CaCrAs2 (R-3m) | r²SCAN | Cr 3d PDOS per atom integrated over occupied states: 4.9 | band center ε_3d − E_F of occupied Cr states: -1.74 eV | As 4s PDOS per atom integrated over occupied states: 1.7 | band center ε_4s − E_F of occupied As states: -10.32 eV | As 4p PDOS per atom integrated over occupied states: 4.1 | band center ε_4p − E_F of occupied As states: -2.24 eV
Co3Cr4(PO4)6 (P-1) | r2SCAN+U | O 2p PDOS per atom integrated over occupied states: 5.1 | centroid of the occupied O 2p PDOS (E_VBM = 0): -3.90 eV
Sc8OSe4S3 (R-3m) | r²SCAN | S 3p PDOS per atom integrated over occupied states: 4.7 | band center ε_3p − E_F of occupied S states: -6.00 eV
C10H16Cu3N10Zn (P-1) | r2SCAN+rVV10 | Cu 3d PDOS per atom integrated over occupied states: 9.5 | centroid of the occupied Cu 3d PDOS (E_VBM = 0): -2.16 eV | Zn 3d PDOS per atom integrated over occupied states: 9.9 | centroid of the occupied Zn 3d PDOS (E_VBM = 0): -6.34 eV | C 2p PDOS per atom integrated over occupied states: 2.7 | centroid of the occupied C 2p PDOS (E_VBM = 0): -5.09 eV
Y3Fe8Al (R3m) | r²SCAN | Y 4d PDOS per atom integrated over occupied states: 2.4 | band center ε_4d − E_F of occupied Y states: -2.05 eV | Fe 3d PDOS per atom integrated over occupied states: 6.7 | band center ε_3d − E_F of occupied Fe states: -2.36 eV | Al 3p PDOS per atom integrated over occupied states: 2.6 | band center ε_3p − E_F of occupied Al states: -2.70 eV
SrZn3Sn2 (C2/m) | r²SCAN | Zn 3d PDOS per atom integrated over occupied states: 10 | band center ε_3d − E_F of occupied Zn states: -7.74 eV | Sn 5s PDOS per atom integrated over occupied states: 1.7 | band center ε_5s − E_F of occupied Sn states: -7.79 eV | Sn 5p PDOS per atom integrated over occupied states: 3.9 | band center ε_5p − E_F of occupied Sn states: -2.79 eV
ordered IrGa0.2Al0.8 (P4/mmm) | r²SCAN | Ir 5d PDOS per atom integrated over occupied states: 8.2 | band center ε_5d − E_F of occupied Ir states: -4.21 eV | Ga 4s PDOS per atom integrated over occupied states: 1.0 | band center ε_4s − E_F of occupied Ga states: -9.29 eV | Ga 4p PDOS per atom integrated over occupied states: 2.2 | band center ε_4p − E_F of occupied Ga states: -5.96 eV
Ni4In3Ga2 (C2/m) | r²SCAN | Ni 3d PDOS per atom integrated over occupied states: 8.9 | band center ε_3d − E_F of occupied Ni states: -1.87 eV | In 5s PDOS per atom integrated over occupied states: 1.1 | band center ε_5s − E_F of occupied In states: -5.64 eV | In 5p PDOS per atom integrated over occupied states: 2.1 | band center ε_5p − E_F of occupied In states: -3.62 eV
CuGaTeSe (I212121) | r2SCAN+rVV10 | Cu 3d PDOS per atom integrated over occupied states: 9.8 | centroid of the occupied Cu 3d PDOS (E_VBM = 0): -2.17 eV | Ga 4s PDOS per atom integrated over occupied states: 1.1 | centroid of the occupied Ga 4s PDOS (E_VBM = 0): -7.62 eV | Ga 4p PDOS per atom integrated over occupied states: 1.8 | Te 5s PDOS per atom integrated over occupied states: 1.7
Sr3SnTe4 (P4/mmm) | r2SCAN+rVV10 | Sn 5s PDOS per atom integrated over occupied states: 1.9 | centroid of the occupied Sn 5s PDOS (E_VBM = 0): -5.98 eV | Sn 5p PDOS per atom integrated over occupied states: 1.9 | Te 5s PDOS per atom integrated over occupied states: 1.8 | centroid of the occupied Te 5s PDOS (E_VBM = 0): -10.52 eV | Te 5p PDOS per atom integrated over occupied states: 5.1
YNiGe (Imm2) | r²SCAN | Y 4d PDOS per atom integrated over occupied states: 2.2 | band center ε_4d − E_F of occupied Y states: -2.62 eV | Ni 3d PDOS per atom integrated over occupied states: 8.9 | band center ε_3d − E_F of occupied Ni states: -1.81 eV | Ge 4s PDOS per atom integrated over occupied states: 1.4 | band center ε_4s − E_F of occupied Ge states: -8.99 eV
YScGa4 (F-43m) | r²SCAN | Ga 4p PDOS per atom integrated over occupied states: 2.2 | band center ε_4p − E_F of occupied Ga states: -3.64 eV
LaNb6Sn5 (R-3m) | r²SCAN | Sn 5s PDOS per atom integrated over occupied states: 1.3 | band center ε_5s − E_F of occupied Sn states: -7.62 eV | Sn 5p PDOS per atom integrated over occupied states: 2.8 | band center ε_5p − E_F of occupied Sn states: -2.64 eV
C22H30NiS4 (P-1) | r2SCAN+rVV10 | Ni 3d PDOS per atom integrated over occupied states: 8.8 | centroid of the occupied Ni 3d PDOS (E_VBM = 0): -1.59 eV | C 2p PDOS per atom integrated over occupied states: 3.2 | H 1s PDOS per atom integrated over occupied states: 0.7 | centroid of the occupied H 1s PDOS (E_VBM = 0): -6.35 eV | S 3p PDOS per atom integrated over occupied states: 4.3
ordered In0.875Al0.125As (F-43m) | r2SCAN+rVV10 | In 5s PDOS per atom integrated over occupied states: 1.0 | centroid of the occupied In 5s PDOS (E_VBM = 0): -5.85 eV | In 5p PDOS per atom integrated over occupied states: 1.7 | Al 3p PDOS per atom integrated over occupied states: 1.7 | As 4s PDOS per atom integrated over occupied states: 1.5 | centroid of the occupied As 4s PDOS (E_VBM = 0): -10.65 eV
BaOs2P2 (I4/mmm) | r²SCAN | Ba 5p PDOS per atom integrated over occupied states: 6.0 | band center ε_5p − E_F of occupied Ba states: -14.00 eV | Os 5d PDOS per atom integrated over occupied states: 7.3 | band center ε_5d − E_F of occupied Os states: -3.08 eV | P 3p PDOS per atom integrated over occupied states: 3.7 | band center ε_3p − E_F of occupied P states: -4.80 eV